Crystal & Space group & Functional & Remark & Optical absorption edge at 1 μm⁻¹ (direct transitions only) [eV] & Calculated absorption onset energy minus bandgap [eV] & Optical absorption edge at 10 μm⁻¹ (direct transitions only) [eV] & Coefficient of direct absorption for 589 nm light [per μm] & Ideal solar cell efficiency for a 0.5 μm thick absorber with direct absorption only [%] \\
\hline
SbSCl9 & R-3m, rhombohedral & r²SCAN+rVV10 shifted to the HSE06 gap & - & 3.20 & 0.16 & 3.96 & 0.00 & 2.2 \\
Si(SeO3)2 & P2_1/c, monoclinic & r²SCAN shifted to the HSE06 gap & - & 6.27 & 0.04 & 6.39 & 0.00 & 0.0 \\
α-CsReO4 & - & r²SCAN shifted to the HSE06 gap & - & 5.98 & 0.09 & 6.04 & 0.00 & 0.0 \\
RbK2YbV2O8 & P-3m1, trigonal & r²SCAN shifted to the HSE06 gap & - & 4.85 & 0.04 & 5.22 & 0.00 & 0.0 \\
Zn3ScGaO6 & R3m, rhombohedral & r²SCAN shifted to the HSE06 gap & - & 3.43 & 0.03 & 4.91 & 0.00 & 1.5 \\
KBi4F13 & I-4, tetragonal & r²SCAN shifted to the HSE06 gap + spin-orbit coupling & - & 5.99 & 0.19 & 6.08 & 0.00 & 0.0 \\
Rb3LaBr6 & P2_1/c, monoclinic & r²SCAN+rVV10 shifted to the HSE06 gap & - & 5.92 & 0.09 & 6.00 & 0.00 & 0.0 \\
Ba2Mg7H18 & P-1, triclinic & r²SCAN shifted to the HSE06 gap & - & 5.13 & 0.24 & 5.24 & 0.00 & 0.0 \\
KAl2O2(PO4) & C2/c, monoclinic & r²SCAN shifted to the HSE06 gap & - & 6.87 & 0.36 & 8.69 & 0.00 & 0.0 \\
Sr2H3Cl & P-3m1, trigonal & r²SCAN shifted to the HSE06 gap & - & 3.62 & 0.64 & 3.97 & 0.00 & 2.0 \\
LiBaScBr6 & P-31c, trigonal & r²SCAN+rVV10 shifted to the HSE06 gap & - & 4.75 & 0.01 & 4.81 & 0.00 & 0.0 \\
CsTmP4O12·6H2O & C2/c & r²SCAN shifted to the HSE06 gap & 4f levels left out & 8.11 & 0.66 & 9.12 & 0.00 & 0.0 \\
Ni2PtF8 & C2/m, monoclinic & r²SCAN+U shifted to the HSE06 gap & - & 4.32 & 0.14 & 5.15 & 0.00 & 0.0 \\
KSbCl4 & C2/c, monoclinic & r²SCAN+rVV10 shifted to the HSE06 gap & - & 4.01 & 0.48 & 4.15 & 0.00 & 0.1 \\
C18H14N2O4Zn & C2/c & r²SCAN+rVV10 shifted to the HSE06 gap & - & 4.76 & 0.06 & 5.21 & 0.00 & 0.0 \\
C3H5BrCuN3S & P2_1/c, monoclinic & r²SCAN+rVV10 shifted to the HSE06 gap & - & 3.68 & 0.05 & 3.80 & 0.00 & 0.6 \\
BaCaMn2Cl8 & P-3, trigonal & r²SCAN+U+rVV10 shifted to the HSE06 gap & - & 5.61 & 0.16 & 6.48 & 0.00 & 0.0 \\
Bi2CdHfO6 & R3, rhombohedral & r²SCAN shifted to the HSE06 gap + spin-orbit coupling & - & 3.77 & 0.11 & 3.84 & 0.00 & 0.3 \\
C10H7N3 & P-1 & r²SCAN+rVV10 shifted to the HSE06 gap & - & 3.65 & 0.18 & 3.89 & 0.00 & 1.0 \\
Ba2UO2(PO4)2 & P-1, triclinic & r²SCAN shifted to the HSE06 gap & - & 4.24 & 0.02 & 4.65 & 0.00 & 0.0 \\
Rb3NaMn2Br8 & P-3m1, trigonal & r²SCAN+U+rVV10 shifted to the HSE06 gap & - & 4.86 & 0.14 & 5.51 & 0.00 & 0.0 \\
C20H16Cd2N10O16 & P-1 & r²SCAN+rVV10 shifted to the HSE06 gap & - & 3.06 & 0.01 & 3.06 & 0.00 & 4.0 \\
MgGe2Br6 & C2/m, monoclinic & r²SCAN+rVV10 shifted to the HSE06 gap & - & 3.49 & 0.20 & 4.02 & 0.00 & 1.2 \\
Ba3EuI8 & I4/mmm & r²SCAN+rVV10 shifted to the HSE06 gap & - & 4.18 & 0.72 & 6.58 & 0.00 & 0.1 \\
CsRbH2 & P4/mmm, tetragonal & r²SCAN+rVV10 shifted to the HSE06 gap & - & 3.23 & 0.18 & 4.03 & 0.00 & 2.9 \\
K2B4O5(OH)4·H2O & P-1, triclinic & r²SCAN shifted to the HSE06 gap & - & 7.53 & 0.43 & 9.09 & 0.00 & 0.0 \\
SrGa2TiO6 & C2/c, monoclinic & r²SCAN shifted to the HSE06 gap & - & 5.50 & 0.16 & 5.85 & 0.00 & 0.0 \\
BiAlBr6 & P-1, triclinic & r²SCAN shifted to the HSE06 gap + spin-orbit coupling & - & 2.90 & 0.06 & 3.18 & 0.00 & 5.8 \\
FrNa2F3 & I4/mmm, tetragonal & r²SCAN shifted to the HSE06 gap + spin-orbit coupling & - & 7.39 & 0.33 & 8.25 & 0.00 & 0.0 \\
C13H14FIN2 & P-1 & r²SCAN+rVV10 shifted to the HSE06 gap & - & 4.20 & 0.04 & 4.75 & 0.00 & 0.0 \\
KMnH2BP2O9 & P21/c & r²SCAN+U shifted to the HSE06 gap & - & 6.31 & 0.63 & 8.38 & 0.00 & 0.0 \\
SrSbF7 & P-1, triclinic & r²SCAN shifted to the HSE06 gap & - & 6.59 & 0.34 & 8.24 & 0.00 & 0.0 \\